DFT results

Task: estimate the LDA result for ideal beta-cristobalite germanium oxide (on the lattice of TiO2).
Answer: computed smallest direct gap 1.014 eV
When unstrained GeO2 (rutile, P42/mnm) is measured, the band gap is 4.68 eV.

Q: What does r²SCAN+D4 give for BiAuH₄ in No. 65 (at 3 GPa)?
A: The density of states within about 0.2 eV of the Fermi level is 0.214 states/eV per atom.

Task: estimate the MACE-MPA-0 (machine-learned potential) result for Ti₂HfSr₃O₉ in No. 123 (at 7.5 GPa).
Answer: volume 12.4 Å³/atom

Q: What does r²SCAN give for a 2D sheet of MoTi₂S₄Se₂ (remark: doubtful)?
A: The ionization energy is 6.25 eV.